DFT results

Task: estimate the ωB97X-D3(BJ) result for gaseous PdS⁺ (quartet, cation of: palladium monosulfide).
Answer: zero-point energy 0.023 eV and harmonic wavenumber 370 cm-1

Task: estimate the r²SCAN result for indium arsenide (F-43m, no. 216) (tensile axis ∥ [111], all other σij = 0).
Answer: true tensile stress (at 1% tensile strain) 0.94 GPa, true tensile stress (at 2.5% tensile strain) 2.33 GPa, true tensile stress (at 5% tensile strain) 4.55 GPa, true tensile stress (at 7.5% tensile strain) 6.56 GPa, true tensile stress (at 10% tensile strain) 8.28 GPa and true tensile stress (at 12.5% tensile strain) 9.59 GPa

Q: What does PBEsol on HSE06 geometries give for Ti on Zr's site in monoclinic ZrO2 (P21/c) (charge +2, spin 1, about C1 symmetry, nucleus: O with 3 Zr at 2.06 to 2.14 Å, 4.99 Å from the atom with the most spin) (remark: a lower, rearranged state exists; the sign means little, as η is near 1)?
A: The quadrupole coupling eQVzz/h of ¹⁷O is -1.38 MHz.

Task: estimate the PBE0-D3(BJ) on r2SCAN+rVV10 geometries result for one He atom in TiO2 in non-crystalline form (lowest-energy interstitial site of one cell, centre 2.32 Å from the nearest pristine host atom, shortest contact with the host He···O 2.40 Å) (remark: not checked against measurements; a learned potential made the glass).
Answer: solution energy (from the free gas, negative if bound) 0.14 eV